Computed values

compound  space group  case  functional  remark  result
TaO2  I41/a  +1.5% shear strain between [110] and [001]  MACE-MPA-0 (machine-learned potential)  -  lowest zone-center optical phonon frequency (negative if imaginary) 51.78 1/cm
AgAlCo₂Te₄  I4̄2m  -  DFT-PBEsol  not the ground state; doubtful: the cell is unstable against strain in DFT  Hill-averaged shear modulus GH 8.96 GPa; VRH-averaged elastic modulus E 25.74 GPa; elastic stiffness c11 75.35 GPa; elastic stiffness c12 67.90 GPa; elastic stiffness c13 60.92 GPa; elastic stiffness c33 75.18 GPa
Fe₃Ge₄RuY₂  C222  -  vdW-DF-C09  -  density of states N(E) averaged over approximately EF ± 0.2 eV 0.909 states/eV per atom; spin polarisation in the vicinity of the Fermi level -41.06 %; largest atomic spin magnetic moment 0.908 Bohr magnetons
As₄Ga₃In₃Sb₂  P3m1  -  DFT-r2SCAN  -  calculated band gap 0.00 eV
Mg6SiGe3  Immm  -  TASK  -  density of states N(E) averaged over approximately EF ± 0.4 eV 0.242 states/eV per atom
Cl₅CuK₄  R3m  -  DFT-PBEsol  -  me* 0.63 m0
alpha-elemental bismuth  -  under uniaxial strain of +0.75% in the [112̄0] direction  DFT-r2SCAN  -  mean lateral strain ε_lat -0.310 %
In₃Mn₂Y₃  P6̄2m  -  PBEsol+DMFT  -  maximum PM-phase persistent d-shell moment 3.154 Bohr magnetons; largest instantaneous d-shell magnetic moment 3.387 Bohr magnetons